Task: estimate the r2SCAN result for Mg 2p core-level photoemission in B3 MgTe (reference: magnesium, in space group 194).
Answer: BE relative to the VBM 49.56 eV, binding energy shift ΔEB 0.06 eV, initial-state CLS -1.04 eV and final-state screening contribution to the chemical shift 1.10 eV

Q: What does HSE06 give for Rb 3d5/2 core-level photoemission in RbFe2Te3 in No. 63?
A: The BE relative to the VBM is 108.59 eV.

Q: What does HSE06 give for Zr 3d5/2 core-level photoemission in o-Zr3N4?
A: The BE relative to the VBM is 178.39 eV.

Task: estimate the HSE06 result for Zn 2p3/2 core-level photoemission in clinopyroxene ZnSiO3.
Answer: BE relative to the VBM 1016.28 eV

Task: estimate the HSE06 result for Mg 2p3/2 core-level photoemission in Mg5ZnO6 in No. 12.
Answer: BE relative to the VBM 47.06 eV

Task: estimate the r2SCAN result for O 1s core-level photoemission in calciotantite (CaTa4O11) (reference: IrO2, in space group 136).
Answer: BE relative to the VBM 527.86 eV, binding energy shift ΔEB -2.14 eV, initial-state CLS -3.63 eV and final-state screening contribution to the chemical shift 1.48 eV

Q: What does HSE06 give for the Ti 2p3/2 core level of LaTiNbO6 in C2?
A: The BE relative to the VBM is 454.97 eV.

Task: estimate the r2SCAN result for Ga 2p core-level photoemission in α-AgGaO2 (reference: gallium, in space group 64).
Answer: BE relative to the VBM 1116.06 eV, binding energy shift ΔEB -0.34 eV, initial-state CLS -2.24 eV and final-state screening contribution to the chemical shift 1.90 eV

Q: What does r2SCAN give for Ir 4f core-level photoemission in LaNiIrO6 in No. 149 (reference: iridium, in space group 225)?
A: The BE relative to the VBM is 62.54 eV, the binding energy shift ΔEB is 1.74 eV, the initial-state CLS is 1.61 eV and the final-state screening contribution to the chemical shift is 0.13 eV.

Task: estimate the HSE06 result for Te 3d5/2 core-level photoemission in stannite-type Cu2HgSiTe4.
Answer: BE relative to the VBM 569.67 eV

Q: What does HSE06 give for O 1s core-level photoemission in MnSeO4 in No. 63?
A: The BE relative to the VBM is 528.89 eV.

Q: What does HSE06 give for P 2p3/2 core-level photoemission in wurtzite BP?
A: The BE relative to the VBM is 129.48 eV.

Q: What does r2SCAN+U give for O 1s core-level photoemission in grattarolaite (Fe3O3(PO4))?
A: The BE relative to the VBM is 528.57 eV.

Task: estimate the HSE06 result for Zn 2p3/2 core-level photoemission in Zn2SiO4-III.
Answer: BE relative to the VBM 1016.44 eV

Task: estimate the r2SCAN result for O 1s core-level photoemission in Bi12SnO20 in No. 197 (reference: IrO2, in space group 136).
Answer: BE relative to the VBM 528.03 eV, binding energy shift ΔEB -1.97 eV, initial-state CLS -2.80 eV and final-state screening contribution to the chemical shift 0.83 eV

Task: estimate the r2SCAN result for S 2p core-level photoemission in Ta2Ni3S8 in No. 55 (reference: 2H-TaS2, in space group 194).
Answer: BE relative to the VBM 161.06 eV, binding energy shift ΔEB 0.25 eV, initial-state CLS 0.15 eV and final-state screening contribution to the chemical shift 0.10 eV

Q: What does r2SCAN give for Zr 3d core-level photoemission in tetragonal ZrO2 (reference: zirconium, in space group 194)?
A: The BE relative to the VBM is 179.50 eV, the binding energy shift ΔEB is 0.70 eV, the initial-state CLS is -1.37 eV and the final-state screening contribution to the chemical shift is 2.07 eV.

Task: estimate the HSE06 result for O 1s core-level photoemission in Li4TaNb3O12 in No. 146.
Answer: BE relative to the VBM 526.15 eV

Q: What does r2SCAN give for the Sn 3d core level of Sn2O(CO3) in P212121 (reference: white tin, in space group 141)?
A: The BE relative to the VBM is 485.35 eV, the binding energy shift ΔEB is 0.45 eV, the initial-state CLS is -1.49 eV and the final-state screening contribution to the chemical shift is 1.94 eV.

Task: estimate the HSE06 result for O 1s core-level photoemission in brannerite-type MgV2O6.
Answer: BE relative to the VBM 526.45 eV

Q: What does r2SCAN give for Te 3d core-level photoemission in BiSbTe3 in No. 10 (reference: NiTe2, in space group 164)?
A: The BE relative to the VBM is 572.31 eV, the binding energy shift ΔEB is -0.31 eV, the initial-state CLS is -0.60 eV and the final-state screening contribution to the chemical shift is 0.29 eV.

Q: What does r2SCAN give for Ba 3d core-level photoemission in Ba2TaN3 in No. 15 (reference: barium, in space group 229)?
A: The BE relative to the VBM is 778.83 eV, the binding energy shift ΔEB is -1.67 eV, the initial-state CLS is -2.95 eV and the final-state screening contribution to the chemical shift is 1.28 eV.

Q: What does r2SCAN give for Ge 3d core-level photoemission in Ge2TeSe in No. 166 (reference: germanium, in space group 227)?
A: The BE relative to the VBM is 30.11 eV, the binding energy shift ΔEB is 0.75 eV, the initial-state CLS is 0.89 eV and the final-state screening contribution to the chemical shift is -0.13 eV.

Task: estimate the HSE06 result for V 2p3/2 core-level photoemission in VO2 in No. 51.
Answer: BE relative to the VBM 513.01 eV

Task: estimate the HSE06 result for the Si 2p3/2 core level of FeSi-type RuSi in P213.
Answer: BE relative to the VBM 99.61 eV

Task: estimate the r2SCAN result for O 1s core-level photoemission in Ca2Ru2O7 in No. 227 (reference: IrO2, in space group 136).
Answer: BE relative to the VBM 528.28 eV, binding energy shift ΔEB -1.72 eV, initial-state CLS -2.00 eV and final-state screening contribution to the chemical shift 0.28 eV

Q: What does HSE06 give for the Ba 3d5/2 core level of BaSr3Ti4O12 in I4mm?
A: The BE relative to the VBM is 772.35 eV.

Q: What does r2SCAN give for O 1s core-level photoemission in Ca3V2O8 in No. 12 (reference: IrO2, in space group 136)?
A: The BE relative to the VBM is 527.83 eV, the binding energy shift ΔEB is -2.17 eV, the initial-state CLS is -3.61 eV and the final-state screening contribution to the chemical shift is 1.45 eV.

Q: What does r2SCAN give for Sb 3d core-level photoemission in Al8SbAs7 in No. 216 (reference: antimony, in space group 166)?
A: The BE relative to the VBM is 526.86 eV, the binding energy shift ΔEB is -1.34 eV, the initial-state CLS is -2.04 eV and the final-state screening contribution to the chemical shift is 0.70 eV.

Q: What does r2SCAN give for Mo 3d core-level photoemission in wolframite-type MgMoO4 (reference: molybdenum, in space group 229)?
A: The BE relative to the VBM is 230.12 eV, the binding energy shift ΔEB is 2.22 eV, the initial-state CLS is 0.61 eV and the final-state screening contribution to the chemical shift is 1.61 eV.

Task: estimate the HSE06 result for Bi 4f7/2 core-level photoemission in monoclinic BaBiO3 in No. 12.
Answer: BE relative to the VBM 155.81 eV

Task: estimate the r2SCAN result for O 1s core-level photoemission in Sr2CoMoO6 in No. 12 (reference: IrO2, in space group 136).
Answer: BE relative to the VBM 529.19 eV, binding energy shift ΔEB -0.81 eV, initial-state CLS -1.73 eV and final-state screening contribution to the chemical shift 0.93 eV